Compound, Space group, Method, Volume [Å³/atom]
Ti₅AlPb₂, "I4/mcm, No. 140", r²SCAN, 19
SrScCuTe₃, "Cmcm, No. 63", r2SCAN+rVV10, 27